| formula | case | method | remark | result |
|---|---|---|---|---|
| W on Zn's site with added H near the interface of amorphous HfO2 on amorphous InGaZn4O7 | 0.3 Å into the amorphous HfO2 from interface 1 | TASK | one site in one model; one charge is only metastable; the glass itself may hold the carrier; includes a wider rearrangement of the stack; the same calculation in HSE06 missed its lab check | E(+3/+2) − E_V, with E_V of amorphous InGaZn4O7 2.79 eV |
| O interstitial near the amorphous Al2O3/amorphous InGaZn4O7 interface | 4.3 Å into the amorphous InGaZn4O7 from interface 1, bonded to 1 Ga + 1 In + 2 Zn at charge 0, bonded to 2 Al + 1 In + 1 Zn at charge -2 | DFT (r2SCAN) | one site in one model; a metastable level in HSE06; the glass itself may hold the carrier; includes a wider rearrangement of the stack; not converged with the cell's size; its depth differs with its charge; the same calculation in HSE06 missed its lab check | E(-1/-2) − E_V, with E_V of amorphous InGaZn4O7 0.13 eV |